Calculated properties

We ran HISS on a Si dangling bond (backed by three Si, a centre of the Pb family) near the interface of SiO2 on Si(001) under 1.5% biaxial compression (d = 0.9 Å into Si from interface 1, εF at EV of Si, vs. H₂ molecules) (remark: one site in one model; not checked against measurements) and found that its formation energy from the H-passivated site (charge +1) is 1.24 eV, its formation energy from the H-passivated site (charge 0) is 1.22 eV and its formation energy from the H-passivated site (charge -1) is 2.28 eV.